Simulation summary

[DFT-HSE06] hafnium niobium tungsten carbide (HfNb3WC5) in R3m, point defect v_{C}^0 (site 4 of 5), 40-atom host supercell: near-Fermi-level density of states (DOS, window half-width ≈ 0.4 eV) = 0.259 states/eV per atom
[r2SCAN+SOC] intermetallic PtAu in P6_3/mmc: near-Fermi-level density of states (DOS, window half-width ≈ 0.4 eV) = 0.611 states/eV per atom
[r2SCAN+rVV10] magnesium scandium nitride (MgSc5N6) in C2/m: near-Fermi-level density of states (DOS, window half-width ≈ 0.4 eV) = 0.345 states/eV per atom
[DFT-PBEsol] Ti4O5 in I4/m, Br substituting for O (4-fold site), 1 in 20: near-Fermi-level density of states (DOS, window half-width ≈ 0.4 eV) = 0.432 states/eV per atom
[DFT-r2SCAN] tin chromium selenide (Sn2Cr3Se8) in C2/m, point defect v_{Cr}^0 (site 1 of 2), 26-atom host supercell: near-Fermi-level density of states (DOS, window half-width ≈ 0.4 eV) = 0.382 states/eV per atom, spin polarization P close to the Fermi level = 37.22 %, M_tot per cell = 14 Bohr magnetons, maximum local spin moment = 3.138 Bohr magnetons
[r2SCAN+D3(BJ)] intermetallic SrMg5 in P6/mmm, point defect H_{i}^0, 72-atom host supercell: near-Fermi-level density of states (DOS, window half-width ≈ 0.4 eV) = 0.526 states/eV per atom
[DFT-HSE06] zirconium sulfide (Zr5S8) in R-3m, point defect v_{S}^0 (4-fold site), 26-atom host supercell: near-Fermi-level density of states (DOS, window half-width ≈ 0.4 eV) = 0.287 states/eV per atom
[DFT-r2SCAN] intermetallic La5Ru2Zn in Fmmm: near-Fermi-level density of states (DOS, window half-width ≈ 0.4 eV) = 0.926 states/eV per atom